First-principles data

When CaPt2AlGe [P4/nmm] is calculated with r²SCAN, the Re(ε) at 633 nm is -10 and the ε_2 at 633 nm is 12.